Compound, Space group, Method, Result
Ti3NbNi12, P4/mmm, r²SCAN, nearest neighbours (Ti–Ni) 2.51 Å; nearest neighbours (Ni–Ni) 2.53 Å; nearest neighbours (Nb–Ni) 2.54 Å
CeMg12, I4/mmm, r²SCAN, nearest neighbours (Mg–Mg) 2.95 Å; nearest neighbours (Ce–Mg) 3.63 Å